We ran DFT (r2SCAN) on the (110) surface of Zn<sub>4</sub>Sc<sub>5</sub>Mg in P4/mmm (9.3 Å thick film) and found that its electron work function is 3.73 eV.

We ran DFT (r2SCAN) on the (010) surface of Zn<sub>2</sub>Au<sub>2</sub>Pd<sub>5</sub> in C2/m (4.0 Å thick film) and found that its electron work function is 5.04 eV.

When the (11-20) surface of CrWCN in P3m1 (7.0 Å film) is calculated with DFT (r2SCAN), the electron work function is 4.69 eV.

We ran r²SCAN+rVV10 on a two-dimensional crystal of AlMnTe<sub>4</sub> in P2/m (thickness of 2 layers) and found that its electron work function is 5.37 eV.

When the (100) surface of SnInPd<sub>3</sub> in C2/m (14.6 Å thick film) is calculated with DFT-PBEsol, the electron work function is 4.30 eV.

When a film with its surfaces parallel to the (100) planes of Al<sub>2</sub>Mo<sub>2</sub>Ti (~10 Å thick, indexed on the ordered crystal's axes) is calculated with rVV10, the electron work function is 4.49 eV.

When the (100) surface of Al<sub>2</sub>GaIn<sub>2</sub>Sb<sub>5</sub> in I-4m2 (6.7 Å thick film) is calculated with DFT-PBEsol (remark: doubtful), the electron work function is 4.66 eV.

When a film with its surfaces parallel to the (11-20) planes of InAu<sub>4</sub>Sc<sub>2</sub>Mg (film thickness ~12 Å, {110}-oriented with respect to the parent cubic axes) is calculated with DFT-PBEsol, the electron work function is 4.06 eV.

When the (100) surface of Ga<sub>2</sub>Co in I4/mmm (4.0 Å thick film) is calculated with hybrid DFT (HSE06), the electron work function is 4.49 eV.

When a film with its surfaces parallel to the (111) planes of Rh<sub>3</sub>Ir (thickness ≈ 11 Å, Co substituted for the outermost Ir) is calculated with DFT (LDA), the electron work function is 5.43 eV.

We ran DFT (r2SCAN) on the (001) surface of IrGeSe in P21 (14.2 Å film) and found that its electron work function is 4.76 eV.

When the (010) surface of IrSbP in P2<sub>1</sub>/c (9.3 Å thick film) is calculated with hybrid DFT (HSE06), the electron work function is 4.92 eV.

We ran HISS on the (110) surface of Al<sub>2</sub>Ru<sub>5</sub>Ta<sub>2</sub>Ti in P4/mmm (8.7 Å thick film) and found that its electron work function is 4.70 eV.

We ran DFT (r2SCAN) on the (10-10) surface of CoRh in P-3m1 (11.3 Å thick film) and found that its electron work function is 4.64 eV.

When the (001) surface of PdNi in C2/m (8.6 Å film) is calculated with WC, the electron work function is 4.90 eV.

When the (101) surface of InAu<sub>2</sub> in I4/mcm (6.8 Å thick film) is calculated with HSE12s, the electron work function is 4.45 eV.